Calculated properties

[r2SCAN] Ga2N in R3m, no. 160: energy of formation = -0.35 eV/atom
[r2SCAN] SrCaCdF6 in P4/nmm, no. 129: energy of formation = -3.65 eV/atom
[HSE06+D3] Bi3GaAl2Mo2Se13 in P312, no. 149: energy of formation = -0.59 eV/atom
[r2SCAN] Nb2Al2GeSi in Pmma: energy of formation = -0.41 eV/atom
[HSEsol] K23Bi8CuCl48 in P1: energy of formation = -1.68 eV/atom
[r2SCAN] LiMo10N12 in P-31m, no. 162: energy of formation = -0.50 eV/atom
[r2SCAN] BaLuAgSe3 in Cmcm: energy of formation = -1.74 eV/atom
[r2SCAN] Co4NiPt4 in Cmcm, no. 63: energy of formation = -0.06 eV/atom
[r²SCAN+rVV10] NaTi5O4 in P63mc, no. 186: energy of formation = -2.31 eV/atom
[r2SCAN] Hf6Pb4B3 in R-3m: energy of formation = -0.49 eV/atom
[r2SCAN] Au4Al3 in I4/mmm, no. 139: energy of formation = -0.36 eV/atom
[r²SCAN+rVV10] β′-As2Te3 in P21/m: energy of formation = 0.01 eV/atom; vs experimental value: As2Te3 (C2/m): formation enthalpy -9 kcal/mol (298 K)